PbCdF<sub>4</sub> (P4/mmm, #123) was studied in r²SCAN, where its m<sub>h</sub>* (harmonic average over directions) equals 2.291 m_e.
Within WC, α-silver gallium oxide (ε_[0001] = -0.8%, uniaxial) (remark: doubtful) is found to have a m<sub>h</sub>* (harmonic average over directions) of 0.682 m_e.
Within WC, B<sub>2</sub>PAs (R3m, #160) (-2.4% (10-10) biaxial strain) is found to have a m<sub>h</sub>* (harmonic average over directions) of 0.253 m_e.
Within SCAN+rVV10, Mg2HgZnS4 (P3m1) is found to have a m<sub>h</sub>* (harmonic average over directions) of 0.481 m_e.
CsPbCO3H (P-6m2) (at 1.5 GPa) was studied in r²SCAN, where its m<sub>h</sub>* (harmonic average over directions) equals 0.181 m_e.
Within r2SCAN+D3(BJ), C2H2N4O12 (P21/c) (-1.2% biaxial strain in the (010) plane) is found to have a m<sub>h</sub>* (harmonic average over directions) of 3.544 m_e, an energy difference ΔE with respect to the unstrained lattice of 0.227 meV/atom and an average of the two in-plane principal stresses (tension taken as positive) of -0.279 GPa.
Within GGA-PBEsol, RbNaZnSe<sub>2</sub> (C2/c, #15) is found to have a m<sub>h</sub>* (harmonic average over directions) of 0.670 m_e.
C<sub>18</sub>H<sub>10</sub>F<sub>3</sub>NO<sub>6</sub>S<sub>4</sub> (P-1, #2) (external pressure of 1 GPa) was studied in rVV10 (remark: doubtful), where its m<sub>h</sub>* (harmonic average over directions) equals 6.512 m_e.